Calculated properties

Formula  Symmetry  System  Method  Remark  Result
CH$_{3}$F/RhSi(011) (MnP-type, Si-terminated, axes b < a < c)  -  -  r²SCAN+rVV10//rev-vdW-DF2  the same calculation in rev-vdW-DF2 missed its lab check on binding energies  harmonic free energy of adsorption at 10 Pa (200 °C) 0.66 eV; harmonic free energy of adsorption at 10 Pa (300 °C) 0.85 eV; harmonic free energy of adsorption at 10 Pa (400 °C) 1.05 eV
6-atom Al cluster on the Pt(111) surface  -  lowest form found, unreacted with the surface  RPBE  the same calculation in r2SCAN+rVV10 missed its lab check; rests on an intact structure that is metastable against reacting with the surface  binding energy per atom against isolated adatoms (positive if bound) -0.14 eV; energy to detach one atom as an isolated adatom -0.27 eV; energy per atom relative to the bulk metal -1.12 eV; binding energy per atom against free atoms (positive if bound) 4.28 eV; energy to split into adsorbed clusters of 3 and 3 atoms -0.45 eV
gas-phase dissociative electron attachment e⁻ + SbH2Et → SbH2 + C2H5⁻  -  -  PBE0-D3(BJ)//ωB97X-D3(BJ)  not checked against measurements  thermochemical threshold energy at 0 K 2.59 eV
quartz (SiO$_{2}$)  P3$_{2}$21  oxygen–sulfur complex (O$_{i}$–S$_{O}$), charge +1, C1 symmetry  PBEsol at r²SCAN's lattice  -  bond length O-S (at the defect) 1.597 Å
a-In–Ga–Zn–O with cation ratio In:Ga:Zn = 5:1:6  -  O atom (bonded to 1 In and 3 Zn; 3.94 Å from the defect) at interstitial H (charge +1; as a hydroxyl; nearest metals Zn at 2.5 Å, In at 2.6 Å, In at 2.7 Å, In at 3.1 Å and Ga at 3.2 Å)  LAK on r²SCAN geometries  such values missed their lab check; a learned potential made the glass  quadrupole coupling C_Q of ¹⁷O 2.02 MHz
SiCl$_{4}$/Mo$_{5}$Si$_{3}$(110) (Si-terminated)  -  -  rev-vdW-DF2  -  zero-point energy change on adsorption 0.02 eV; net Bader charge on the adsorbate -0.05 e; work function change on adsorption (one adsorbate per 1.01 nm²) -0.12 eV; highest harmonic wavenumber of the adsorbate 595 cm-1
clean Mo(110) surface  -  reaction Mo(cht)(CO)3 → Mo(cht)(CO)2* + CO* (Mo(cht)(CO)3 = tricarbonyl(cycloheptatriene)molybdenum) at a full inhibitor layer of acetylacetone (enol) (bound by Hacac → C5H7O2* + ½ H2; 3.3 per nm²), 1.54 nm² cell, gas at 10 Pa  transition-state theory on rev-vdW-DF2//r²SCAN+rVV10  not checked against measurements; from a constrained structure, not a true saddle; with estimated vibrations  log10 of the rate constant of the reaction from the adsorbed state in s⁻¹ (250 °C) -26.3
a-In–Ga–Zn–O with cation ratio In:Ga:Zn = 4:1:1  -  O atom (bonded to 1 In, 1 Ga and 1 Zn; to 2 In, 1 Ga and 1 Zn without the defect; 3.15 Å from the defect) at an O vacancy (charge 0; the missing O was bonded to 2 In, 1 Ga and 1 Zn; nearest metals Ga at 1.3 Å, In at 2.0 Å, In at 2.4 Å, Zn at 2.5 Å and In at 3.5 Å)  r²SCAN  not checked against measurements; a learned potential made the glass; with the core hole its sign may differ  initial-state O 1s binding-energy shift (relative to its element's mean in the defect-free film) -0.41 eV; initial-state O 1s binding-energy shift (relative to the same atom without the defect) -0.13 eV
bare Ru(0001)  -  surface Ru atom (bonded to 9 Ru, and to C and Si of the adsorbate; 0.2 Å above the adsorbate-free surface's top heavy atom) beside reacted SiMe3F (split into C2H6FSi (on Ru) and CH3 (on Ru)), coverage 0.99 per nm²  PBEsol ΔSCF on r²SCAN+rVV10 geometries  its lab check passed, but had no case like this; other products may be lower  core-level Ru 3d5/2 binding energy (from the Fermi level, calibrated to one measured line) 279.78 eV; core-level Ru 3d5/2 binding-energy shift (relative to the substrate's own line) -0.21 eV
HfF4(100)  -  reaction Hf(PMe3)2* + 4 F* → Hf vacancy + HfF4(PMe3)2(g) at a top Hf atom (originally bonded to 6 F), 1.52 nm² cell  RPBE//r²SCAN+rVV10  not checked against measurements; a state may be metastable  desorption energy of the etch product -0.72 eV
monoclinic HfO2  P21/c  interstitial Ti, net spin 1 μB at charge +1 and 0 μB at charge 0  r²SCAN  the spin is unsure; this method missed its lab check  transition level above valence band (+1/0) 4.04 eV; transition level below conduction band (+1/0) 0.55 eV
gas-phase reaction RuCpEt(CO)2 + H2O → RuEt(OH)(CO)2 + CpH  -  -  ωB97M(2)//PBE0-D3(BJ)  not checked against measurements  reaction enthalpy at 298 K 210.2 kJ/mol
the gas-phase dissociative ionization e⁻ + SbHCl → SbH + Cl⁺ + 2 e⁻  -  -  r²SCAN-D4//ωB97X-D3(BJ)  not checked against measurements  thermochemical threshold energy at 0 K 16.20 eV
gaseous BO2  -  name: boron dioxide  binary-encounter-Bethe (BEB) theory on Hartree-Fock orbitals with an ωB97M-V threshold  not checked against measurements  electron-impact ionization rate coefficient (Maxwellian electrons, kT = 2 eV) 1.4e-17 m³/s; electron-impact ionization rate coefficient (Maxwellian electrons, kT = 3 eV) 2e-16 m³/s; electron-impact ionization rate coefficient (Maxwellian electrons, kT = 5 eV) 2.2e-15 m³/s; electron-impact ionization rate coefficient (Maxwellian electrons, kT = 10 eV) 1.7e-14 m³/s
Ge(GeH$_{3}$)$_{3}$–OH + HCl reaction in water (Ge–O cleavage, cluster model of Ge)  -  3 further explicit waters, etchant at 1 mol/L, its parts already together, direct path with no adduct  r²SCAN-D4/SMD//B3LYP-D4  this method missed its lab check  Gibbs energy barrier at 25 °C (largest rise from the reactants or any minimum reached first, even off the path) 28.0 kJ/mol; log10 of the Eyring rate per bond in s⁻¹ (25 °C, 1 mol/L of preassociated etchant) 7.9
surface reaction SiH$_{2}$F$_{2}$_ads → SiHF$_{2}$_ads + H_ads on tetragonal MoSi$_{2}$(110) terminated by both Mo and Si atoms  -  -  rev-vdW-DF2  it probably has a faster way to split  Si-H distance in the transition state (breaking bond) 2.49 Å; magnitude of the transition state's imaginary frequency (rigid slab) 72 cm-1; net Bader charge on the adsorbate in the transition state -0.60 e; zero-point correction to the forward barrier -0.03 eV